Simulation summary

Q: What does r2SCAN+rVV10 give for a freestanding Hf₀.₅Zr₀.₅O₂ membrane with (1̄11) faces and 5 cation layers, derived from the monoclinic P21/c polymorph (Hf and Zr in alternate planes, with 2 × (O replaced by NH) on each face per 44 Å² cell) (remark: not checked against measurements; sensitive to the arrangement of H; the k-mesh can miss a band edge)?
A: The ionization energy averaged over both surfaces is 5.56 eV, the mean of the top- and bottom-surface EAs is 1.76 eV and the theoretical Eg (counting any surface states) is 3.80 eV.

Task: estimate the HSE06 on r2SCAN+rVV10 geometries result for a slab model of the orthorhombic Pca21 ZrO₂ (001) surface (free-standing, 6 cation layers) (polar axis c, with 2 HF taken up on each face per 27 Å² cell, faces named by its polarization as cut) (remark: not checked against measurements; the film left that phase as it relaxed, and what it became depends on the search; sensitive to the arrangement of H; the k-mesh can miss a band edge).
Answer: ionisation energy EI on the P+ side 7.44 eV, ionisation energy I of the surface with negative bound charge 7.45 eV, electron affinity of the positive polar surface 1.78 eV, Eea (negatively polarised face) 1.78 eV and theoretical Eg (counting any surface states) 5.66 eV